Calculated properties

TiCoNi<sub>2</sub>Si<sub>2</sub> (titanium cobalt nickel silicide) (P2<sub>1</sub>/m, no. 11); PBEsol; ΔE<sub>f</sub> -0.73 eV/atom
Cd-Y-Cu compound CdYCu (P-62m, no. 189); PET-MAD-S 1.6 (machine-learned potential); ΔE<sub>f</sub> -0.34 eV/atom
CPb<sub>3</sub> (Pmmn, no. 59); HSE06 (remark: doubtful: it includes the strain energy of another functional's geometry); ΔE<sub>f</sub> 0.91 eV/atom
Hf<sub>2</sub>AlC MAX phase (P6<sub>3</sub>/mmc, no. 194); r2SCAN+D3(BJ) (remark: doubtful: it includes the strain energy of another functional's geometry); ΔE<sub>f</sub> -0.80 eV/atom